Simulation summary

Bi₄La₃Li₃ in I-43d; MACE-MPA-0 (machine-learned potential); formation energy -0.7 eV per atom
AlBi₄InSr₂ in Pmma; TM (remark: doubtful: it includes the strain energy of another functional's geometry); formation energy -0.4 eV per atom
Ag₆Ba₃Ga₈Pd₂Sr in Fmm2; PET-MAD-S 1.6 (machine-learned potential); formation energy -0.4 eV per atom
As₂In₅N₃ in R-3m; PET-OMat-S (machine-learned potential); formation energy 0.3 eV per atom
CoCuNiPtRu₄ in I4mm; SevenNet-l3i5 (machine-learned potential); formation energy 0.2 eV per atom
CaSnO3 in R-3; BLYP (remark: doubtful: it includes the strain energy of another functional's geometry); formation energy -2.2 eV per atom
MoTi₂ in I4/mmm; TM (remark: doubtful: it includes the strain energy of another functional's geometry); formation energy 0.0 eV per atom
C₄Ge₂PbSi₃Sn₂ in P1; DFT (LDA) (remark: doubtful: it includes the strain energy of another functional's geometry); formation energy 0.6 eV per atom
AgInPd₂Sc₄ in R-3m; DFT-r2SCAN; formation energy -0.7 eV per atom
Al₃Cu₄ in R-3; DFT-HSE06; formation energy -0.2 eV per atom
Ru5Ni5IrCo in Imm2; DFT-PBEsol; formation energy 0.1 eV per atom
Cd₂OS in Pmmn; MACE-MPA-0 (machine-learned potential); formation energy -0.8 eV per atom
Cd3Sn2PbAs3Sb3 in Cm; rev-vdW-DF2 (remark: doubtful: it includes the strain energy of another functional's geometry); formation energy 0.0 eV per atom
Sr3SiO in Pnma; BLYP (remark: doubtful: it includes the strain energy of another functional's geometry); formation energy -1.4 eV per atom
HgSTeZn in Cm; DFT-r2SCAN; formation energy -0.4 eV per atom
Nb10PtAu in P-1; BEEF-vdW (remark: doubtful: it includes the strain energy of another functional's geometry); formation energy -0.1 eV per atom
BrClLi₄O in Cmcm; PBEsol+D3; formation energy -2.0 eV per atom
Nb6CuAsP in P-6; MACE-MPA-0 (machine-learned potential); formation energy -0.4 eV per atom
ordered Sn₀.₂₅Ge₀.₇₅ in Pmm2; PET-MAD-S 1.6 (machine-learned potential); formation energy 0.1 eV per atom
Au5Cu6Zn in Immm; r2SCAN+D4; formation energy -0.1 eV per atom
Pd2AsSe in P21/c; MACE-MPA-0 (machine-learned potential); formation energy -0.3 eV per atom
CsRb3TeSSe4 in Cm; DFT-r2SCAN; formation energy -1.0 eV per atom
RbGeSbBr6 in P312; PBEsol+D3(BJ) (remark: doubtful: it includes the strain energy of another functional's geometry); formation energy -1.2 eV per atom
AgF₃K in Pnma; DFT-HSE06 (remark: doubtful: it includes the strain energy of another functional's geometry); formation energy -1.8 eV per atom
AgAl₃In₂Se₈ in P-4; rVV10 (remark: doubtful: it includes the strain energy of another functional's geometry); formation energy -0.6 eV per atom
C₃SiTa₂W₂ in C2/m; TM (remark: doubtful: it includes the strain energy of another functional's geometry); formation energy -0.1 eV per atom
ordered Hf₀.₂Ti₀.₈C in C2/m; DFT-r2SCAN; formation energy -1.0 eV per atom
SrHfP2 in R3m; DFT-r2SCAN; formation energy -1.3 eV per atom
BaMg₃ in Fm-3m; DFT-HSE06 (remark: doubtful: it includes the strain energy of another functional's geometry); formation energy 0.0 eV per atom
Al₃Au₄GaZr₄ in P-43m; DFT-HSE06; formation energy -0.6 eV per atom
Cr₂W in P6₃/mmc; r2SCAN+rVV10; formation energy 0.3 eV per atom
ordered GaTe₀.₅Se₀.₅ in C2/m; MS0 (remark: doubtful: it includes the strain energy of another functional's geometry); formation energy -0.4 eV per atom